Compound & Space group & System & Functional & Remark & Result \\
\hline
full-Heusler Ni2HfSn & Fm-3m & r2SCAN structure & DFT (PBEsol) & - & resistivity–mean free path product, constant-λ approximation 13.3 ×10⁻¹⁶ Ω m² \\
monoclinic (P21/c) Hf0.5Zr0.5O2 with Ga on 12.5% of the cation sites and compensating vacancies on 3.12% of the O sites & - & clamped to the polar phase's (001) plane at -2% biaxial strain, in its own lowest orientation, one quasi-random Hf14Zr14Ga4O62 cell & r²SCAN+rVV10 & - & density 7.828 g/cm^3; effective frequency of the polar phonons 356 cm-1 \\
the reaction Al(CH3)Cl2* → AlCl2* + CH3* on Al/Ir-terminated IrAl(110) & - & - & r²SCAN+rVV10//rev-vdW-DF2 & the same calculation in rev-vdW-DF2 missed its lab check; an earlier saddle may be higher; only an estimate, as no saddle converged & activation energy from the adsorbed reactant 0.03 eV; transition-state energy relative to the gas-phase reactant -2.13 eV \\
beta-silicon nitride & P63/m, No. 176 & silicon-site vanadium, lowest-energy configuration for each charge state & hybrid DFT (HSE06) & not checked against measurements & (0/1+) CTL above the VBM 1.15 eV; pressure coefficient of the (+1/0) transition level relative to the valence band maximum 12 meV/GPa; pressure coefficient of the energy separation from the (+1/0) level up to the CBM 1 meV/GPa \\